r2SCAN+rVV10 run on amorphous HfO2 with 6.7 OH per nm², reaction O-H* + GaCl3 → O-GaCl2* + HCl at a full inhibitor layer of aniline (bound by aniline + OH* → C6H6N* + H2O; 4.2 per nm²), less one molecule per cell,, 1.19 nm² cell (remark: one patch of a glass that a learned potential made) finished: Bader charge of the reacting H atom at the transition state = 0.45 e, Bader charge of the reacting Ga atom at the transition state = 1.78 e, Bader charge of the reacting Cl atom at the transition state = -0.51 e
r2SCAN+rVV10 run on amorphous SiO2 surface with an OH density of 4.1 nm⁻², reaction O-H* + Cu(dmap)2 → O-Cu(dmap)* + Hdmap (Cu(dmap)2 = bis(1-dimethylamino-2-propoxo)copper) at a full inhibitor layer of (dimethylamino)trimethylsilane (bound by SiMe3(NMe2) + H* → SiC3H9* + C2H7N; 2.8 per nm²), A = 1.45 nm² per cell (remark: one patch of a glass that a learned potential made; the slab has a lower form) finished: Bader charge of the reacting H atom at the transition state = 0.63 e, Bader charge of the reacting Cu atom at the transition state = 1.11 e